First-principles data

cubic Ca₃Ni₄Cu₄ (I-43m) by DFT (r2SCAN) → ε′(633 nm) -6.5, imaginary relative permittivity (2nk) at 633 nm 16